Simulation summary

Formula; Symmetry; System; Method; Remark; Result
low-density amorphous structure of InGaZnO4 at 5.24 grams per cubic centimetre; -; O atom (neighbours Ga at 1.84 Å (which has 4 O), Zn at 1.89 Å (4 O), In at 2.20 Å (5 O)), defect-free, melt-quenched sample 4, broadened by 1 eV, energy scale aligned to the experimental peak of ZnO; r2SCAN with a full core hole; "not checked against measurements; a learned potential made the glass"; "O K-edge XANES peak height (absolute cross section, peak 1 of 3) 0.85 Mb; O K-edge absorption cross section at the 2nd of 3 peaks 1.00 Mb; maximum cross-section of the 3rd of 3 peaks in the O K-edge absorption spectrum 0.54 Mb"
CCC surface species on a Mo5Si3(110) slab with silicon termination; -; -; rev-vdW-DF2; -; "shortest C–Si bond length between adsorbate and surface 1.89 angstrom; shortest C–Mo bond length between adsorbate and surface 2.09 angstrom; maximum C–C bond distance in the adsorbate 1.38 angstrom"
amorphous 10:1:1 indium-gallium-zinc oxide; -; "O atom (bonded to 3 In and 1 Ga; 2.69 Å from the defect) at an O vacancy holding two H (charge 0; as two H on metals; the missing O was bonded to 2 In, 1 Ga and 1 Zn; nearest metals Ga at 2.2 Å, Zn at 2.2 Å, In at 2.2 Å, In at 2.3 Å and In at 3.6 Å)"; r²SCAN; "not checked against measurements; a learned potential made the glass; with the core hole its sign may differ"; "O 1s binding energy shift in the initial-state approximation, relative to the O mean in the pristine film 0.14 eV; ΔE_B(O 1s, initial state) with respect to the same site in the defect-free cell 0.07 eV"
InAs (F-43m) with C on 6.25% of the As sites (1.1×10²¹ cm⁻³); -; periodic array of neutral dopants, at the undoped r2SCAN+rVV10 lattice, no spin-orbit coupling; LAK on r2SCAN geometries; the same calculation in HSE06 missed its lab check; "calculated band gap change of the undoped host at the same hole concentration in a jellium background 0.009 eV; optical band gap widening (undoped host, same hole concentration, jellium background) 0.541 eV; optical effective mass m*_opt of the dopant-free host with as many holes and a uniform neutralizing background 0.521 m₀; unscreened intraband plasma energy ħω_p of the undoped host cell charged with an equal number of holes in jellium 1.72 eV"
subsurface H_i in CoSi2(111) (Si termination); -; 2.0 H/nm², most stable site at depth ≤ 2.58 Å; r2SCAN+rVV10 on rescaled rev-vdW-DF2 geometries; "the same calculation in rev-vdW-DF2 missed its lab check on pure metals; the thin clean slab is slightly more stable with its upper planes slid"; "absorption energy per H atom with respect to H2 gas (negative when exothermic) 0.78 eV; relative energy (on-surface hydrogen taken as zero) 1.30 eV"
a-In-Ga-O (cation ratio In:Ga = 2:1); -; "Ga atom (bonded to 5 O; 2.70 Å from the defect) at interstitial H (charge -1; as a hydroxyl; nearest metals Ga at 2.4 Å, In at 2.4 Å, Ga at 2.4 Å, In at 2.7 Å and Ga at 2.7 Å)"; r²SCAN; "not checked against measurements; a learned potential made the glass; the structure isn't a minimum in HSE06; metals trap two of the electrons, and in HSE06 such forms are almost never as stable as charge +1; without the cell's charged background, about 0.2 eV higher per unit of positive charge; with the core hole its sign may differ"; "Ga 1s binding energy shift in the initial-state approximation, relative to the Ga mean in the pristine film -0.18 eV; ΔE_B(Ga 1s, initial state) with respect to the same site in the defect-free cell -0.11 eV"
3C-SiC; F-43m, #216; N-vacancy pair (N_C–v_Si), 3C polytype, charge 0, spin 3/2, about C3v symmetry, nucleus: Si with 4 C at 1.84 to 1.90 Å, 1.84 Å from the atom with the most spin, mean of 3 alike; PBEsol on HSE06 geometries; "a state with opposed spins is lower; not HSE06's ground state; the isotropic part lacks core polarization"; "²⁹Si isotropic hyperfine coupling constant 8.42 MHz; axial spin-dipolar term b of the ²⁹Si A-tensor (A∥ = a_iso + 2b) 0.06 MHz"
hexagonal Os; P63/mmc, #194; isolated [2-1-10] nanowire with a diameter of 1.53 nm, made, 36 atoms per unit cell, T = 300 K, transport along the wire axis; RPBE on rescaled r2SCAN geometries; not checked against measurements; "ballistic conductance at -0.2 eV relative to the Fermi level 32.3 G₀; ballistic conductance at -0.1 eV relative to the Fermi level 34.1 G₀; ballistic conductance at +0.1 eV relative to the Fermi level 32.9 G₀; ballistic conductance at +0.2 eV relative to the Fermi level 28.5 G₀"